First-principles data

Q: What does GGA-PBEsol give for Ag3AuIn8 intermetallic (Pm-3m, No. 221)?
A: The N(E) within ~0.4 eV of EF is 0.355 states/eV per atom, the maximum phonon frequency at Γ (simulation cell) is 152.8 cm⁻¹ and the ΔE_mix vs. Fm-3m AuIn2 and Fm-3m AgIn2 is 0.642 meV atom⁻¹.

Q: What does MACE-MPA-0 (machine-learned potential) give for Cs2NaLiZn2O4 (Cm, No. 8)?
A: The minimum optical phonon frequency ω_min at the Γ point (imaginary modes negative) is 27.66 cm⁻¹.

Q: What does vdW-DF2 give for HfTiSe4 (hafnium titanium selenide) (P2/m, No. 10) (pressurized to 1 GPa)?
A: The V/N is 26 Å³ per atom.

Task: estimate the AM05 result for TiIr intermetallic (Cmcm, No. 63).
Answer: calculated Eg 0.0 eV
Experiment gives TiIr (phase not stated) a band gap of 0 eV (a metal, no gap).